Calculated properties

When a sheet of CoRe2O8 in P-3m1, trigonal (1 layer) is calculated with HSE06 (remark: doubtful: it includes the strain energy of another functional's geometry), the formation energy per atom is -1.49 eV/atom.
When Ge3As2P in C2/m, monoclinic is calculated with vdW-DF2 (remark: doubtful: it includes the strain energy of another functional's geometry), the formation energy per atom is 0.08 eV/atom.